Compound & Symmetry & Case & Theory & Uniaxial stress, positive in tension [GPa] \\
\hline
Zr3InN & Pm-3m, cubic & -3% uniaxial strain along [001] & BEEF-vdW & -1.409 \\